DFT results

DFT (PBE) gives substitutional carbon on the nitrogen site (site 2 of 4) in Ge2TiSiN4O2 in P1, no. 1 (25% C doping) a total magnetic moment per cell of 1 Bohr magnetons and a largest single-site spin moment (m_max) of 0.232 Bohr magnetons.

rev-vdW-DF2 predicts that substitutional selenium on the chlorine site in CdCl2-type nickel dichloride in R-3m, no. 166 (12.5% Se doping, -2% biaxial strain in the (0001) plane) has a total magnetic moment per cell of 6.979 Bohr magnetons and a largest single-site spin moment (m_max) of 1.393 Bohr magnetons.

HSE06@PBE gives a neutral Mo vacancy in a sheet of WMoSe4 (36-atom cell) a total magnetic moment per cell of 1.999 Bohr magnetons and a largest single-site spin moment (m_max) of 0.250 Bohr magnetons.

r2SCAN+D3(BJ) gives As substituting for S (site 1 of 3) in Hf2ZrS6 in P-3m1 (1 in 24) (remark: doubtful: the moment doesn't fit the electron count, so bands are partly filled on this k-mesh) a total magnetic moment per cell of 0.750 Bohr magnetons and a largest single-site spin moment (m_max) of 0.217 Bohr magnetons.

DFT (PBEsol) predicts that a neutral Si vacancy (site 1 of 5) in GeSi5N8 in Pm (28-atom cell) has a total magnetic moment per cell of 3.957 Bohr magnetons and a largest single-site spin moment (m_max) of 0.579 Bohr magnetons.

PBE+D3 gives substitutional silicon on the boron site in wurtzite boron nitride (1 of 18 replaced) (remark: doubtful) a total magnetic moment per cell of 0.185 Bohr magnetons and a largest single-site spin moment (m_max) of 0.014 Bohr magnetons.

rev-vdW-DF2 gives the neutral molybdenum vacancy (next to 6 Se) in MoSeTe in P-6m2, no. 187 (simulation box of 24 atoms) (remark: doubtful: the moment doesn't fit the electron count, so bands are partly filled on this k-mesh) a total magnetic moment per cell of 1.435 Bohr magnetons and a largest single-site spin moment (m_max) of 0.222 Bohr magnetons.

DFT (PBE) predicts that the neutral cobalt self-interstitial in τ-boride Ti3Co20B6 (simulation box of 29 atoms) (remark: doubtful) has a total magnetic moment per cell of 17.35 Bohr magnetons.